Crystal & Space group & Theory & Result \\
\hline
MnRu2 & Cmcm & PBEsol & theoretical density 11.48 g/cm³; E_hull (compound itself excluded from the hull) 20 meV/atom; total DOS at the Fermi energy 0.93 per eV per atom \\
CsFeO₂ & Ima2 & the RPA on the spins' coupling (on r2SCAN+U's orbitals) & energy of antiparallel relative to parallel spins in the random phase approximation -345 meV per magnetic atom \\